First-principles data

MgHf$_{5}$Ir$_{6}$ (Immm) | HSE06 | calculated band gap: 0.0 eV
Al$_{3}$NP$_{2}$ (P3m1), neutral missing P atom (V$_{P}$) (site 1 of 4), cell size N$_{atoms}$ = 48 | HSE06 | calculated widest gap near the Fermi level: 0.727 eV | calculated gap between filled and empty levels: 0.000 eV | largest spin moment on one atom: 0.064 μB
La$_{2}$PtSi$_{2}$(010) slab (C2/m), 8.6 Å thick layer | TM | density of states within about 0.2 eV of the Fermi level: 0.732 states/eV per atom
V$_{5}$S$_{4}$(101) slab (I4/m), 8.8 Å thick layer | r2SCAN+D3(BJ)-ATM | surface energy: 1.9 J/m2
RuPt3, (110) film, about 10 Å thick ({100} on the underlying cubic axes), with Ni for the outermost Pt | r2SCAN (remark: doubtful) | work function: 4.7 eV
MnFe$_{2}$Ni$_{4}$Ga (Amm2) | PBEsol | net moment: 1.2 μB/atom
La$_{2}$Cu$_{4}$Ga$_{3}$Sn (P$\bar{4}$m2) | r2SCAN | lattice constant a: 4.317 Å | lattice constant c: 10.24 Å
Ta3W2Mo3 (R-3m), neutral W-on-Mo antisite, 32-atom cell | r2SCAN | mean outward shift of the defect site's first shell of neighbours: 0.004 Å | largest shift of a host atom: 0.007 Å